First-principles data

monoclinic CsCu<sub>2</sub>AtCl<sub>2</sub> (P2<sub>1</sub>/m) / r2SCAN+rVV10 / energy of formation: -1.02 eV/atom
SrYPuO6 (P-31c) / DFT-r2SCAN / energy of formation: -3.03 eV/atom
trigonal Ti<sub>4</sub>In<sub>2</sub>ON (P-3m1) / DFT-r2SCAN / energy of formation: -1.32 eV/atom
rhombohedral KAg<sub>2</sub>LaCl<sub>6</sub> (R3) / r2SCAN+rVV10 / energy of formation: -1.81 eV/atom
triclinic Sb<sub>2</sub>O(SO<sub>4</sub>)(TeO<sub>3</sub>) (P-1) / DFT-r2SCAN / energy of formation: -1.36 eV/atom
tetragonal Zr<sub>2</sub>VRh (P4/mmm) / DFT-r2SCAN / energy of formation: -0.46 eV/atom
tetragonal YIrSi (P4/nmm) / DFT-r2SCAN / energy of formation: -1.07 eV/atom
orthorhombic Fe<sub>3</sub>CoPt<sub>4</sub> (Pmma) / DFT-r2SCAN / energy of formation: -0.29 eV/atom